Calculated properties

Au2SrTe2 (I4/mmm, No. 139) was studied in revTPSS, where its electronic density of states near the Fermi level (within about 0.2 eV) equals 0.128 states/eV per atom.

Within HISS, Ag3In2Ni (P-3m1, No. 164) is found to have an electronic density of states near the Fermi level (within about 0.2 eV) of 0.244 states/eV per atom.

Mn4Pd3Ni (P4/mmm) was studied in DFT-HSE06, where its electronic density of states near the Fermi level (within about 0.2 eV) equals 0.226 states/eV per atom, its electron spin polarization in an energy window around E_F equals -5.16 % and its highest spin moment of any atom equals 4.448 μB.

BaCa2PtSr (P4/mmm, No. 123) was studied in DFT-r2SCAN, where its electronic density of states near the Fermi level (within about 0.2 eV) equals 0.693 states/eV per atom, its direction-averaged Drude plasma frequency equals 2.618 eV, its ħω_p,ab equals 2.707 eV, its Drude plasma energy ħω_p along the c axis equals 2.433 eV, its direction-averaged ρλ equals 28.56 10⁻¹⁶ Ω m² and its ρλ figure of merit for basal-plane transport equals 27.31 10⁻¹⁶ Ω m².

CCuS2W2 (P3m1, No. 156) was studied in DFT-r2SCAN, where its electronic density of states near the Fermi level (within about 0.2 eV) equals 0.535 states/eV per atom, its direction-averaged Drude plasma frequency equals 2.996 eV, its ħω_p,ab equals 3.430 eV, its Drude plasma energy ħω_p along the c axis equals 1.844 eV, its direction-averaged ρλ equals 16.24 10⁻¹⁶ Ω m² and its ρλ figure of merit for basal-plane transport equals 12.57 10⁻¹⁶ Ω m².

MoTi (Imma, No. 74) was studied in optB88-vdW, where its electronic density of states near the Fermi level (within about 0.2 eV) equals 1.255 states/eV per atom and its avg. Fermi velocity v_F equals 3.205 10⁵ m/s.

D022 VAl3 (I4/mmm) (+2.25% shear strain between [100] and [001]) was studied in DFT-HSE06, where its electronic density of states near the Fermi level (within about 0.2 eV) equals 0.141 states/eV per atom, its energy difference ΔE with respect to the unstrained lattice equals 2.578 meV per atom and its shear stress equals 2.558 GPa.

AsP (P-3m1, No. 164) (external pressure of 6 GPa) was studied in LDA (VWN), where its electronic density of states near the Fermi level (within about 0.2 eV) equals 0.182 states/eV per atom and its avg. Fermi velocity v_F equals 8.566 10⁵ m/s.

SrCu3O4 (Cmmm) (-1.5% uniaxial strain along [010]) was studied in DFT-PBEsol, where its electronic density of states near the Fermi level (within about 0.2 eV) equals 0.321 states/eV per atom, its electron spin polarization in an energy window around E_F equals -0.78 % and its highest spin moment of any atom equals 0.160 μB.

Ca2La4NOSn2 (I4/mmm, No. 139) was studied in PBEsol+SOC, where its electronic density of states near the Fermi level (within about 0.2 eV) equals 0.677 states/eV per atom.

CoNiZr2 (P2_1/m, No. 11) (-1% biaxial strain parallel to (001)) was studied in DFT-HSE06, where its electronic density of states near the Fermi level (within about 0.2 eV) equals 0.636 states/eV per atom, its energy difference ΔE with respect to the unstrained lattice equals 1.884 meV per atom and its mean biaxial stress (tension positive) equals -1.561 GPa.

CoNiSn2 (P-3m1) was studied in DFT (LDA), where its electronic density of states near the Fermi level (within about 0.2 eV) equals 0.584 states/eV per atom and its avg. Fermi velocity v_F equals 5.785 10⁵ m/s.

Within WC, Cu3Si (P6_3/mmc, No. 194) is found to have an electronic density of states near the Fermi level (within about 0.2 eV) of 0.263 states/eV per atom.

NbMoTe4 (P-6m2) was studied in DFT-r2SCAN, where its electronic density of states near the Fermi level (within about 0.2 eV) equals 0.523 states/eV per atom.

Within r²SCAN+rVV10, AsZr2 (I4/mmm, No. 139) (external pressure of 16 GPa) is found to have an electronic density of states near the Fermi level (within about 0.2 eV) of 0.498 states/eV per atom.

Within DFT-PBEsol, Al4Cu3W (Cmmm, No. 65) is found to have an electronic density of states near the Fermi level (within about 0.2 eV) of 0.325 states/eV per atom, a polycrystalline shear modulus in the Voigt-Reuss-Hill approximation of 67.68 GPa, an E_VRH of 176.5 GPa, a VRH Poisson's ratio of 0.304, a polycrystalline longitudinal sound velocity of 5.677 km/s and a polycrystalline shear wave velocity of 3.015 km/s.

Within r²SCAN-L, IrRhZnAl (F-43m) is found to have an electronic density of states near the Fermi level (within about 0.2 eV) of 0.257 states/eV per atom and an avg. Fermi velocity v_F of 8.924 10⁵ m/s.

Within HSEsol, GaMnRh2 (Fm-3m, No. 225) is found to have an electronic density of states near the Fermi level (within about 0.2 eV) of 0.285 states/eV per atom, an electron spin polarization in an energy window around E_F of 13.75 % and a highest spin moment of any atom of 4.157 μB.

Within optPBE-vdW, AgPd2V (P4/mmm, No. 123) is found to have an electronic density of states near the Fermi level (within about 0.2 eV) of 0.968 states/eV per atom and an avg. Fermi velocity v_F of 3.271 10⁵ m/s.

Within DFT-HSE06, OY3 (P6_322, No. 182) (constrained to the Sc3O lattice) is found to have an electronic density of states near the Fermi level (within about 0.2 eV) of 0.920 states/eV per atom.

Within DFT-r2SCAN, Hf3Cu2 (I4/mmm) (at 4 GPa) is found to have an electronic density of states near the Fermi level (within about 0.2 eV) of 0.683 states/eV per atom.

Within DFT-PBEsol, InNi6Ti (P4/mmm, No. 123) (constrained to the VNi6In lattice) is found to have an electronic density of states near the Fermi level (within about 0.2 eV) of 0.803 states/eV per atom.

TaAlSi (P3212) was studied in N12, where its electronic density of states near the Fermi level (within about 0.2 eV) equals 0.439 states/eV per atom.

Within DFT (LDA), Pt3Se4Te2 (P3m1, No. 156) ([11-20] axis strained by +1.6%, remaining dimensions unchanged) is found to have an electronic density of states near the Fermi level (within about 0.2 eV) of 0.344 states/eV per atom.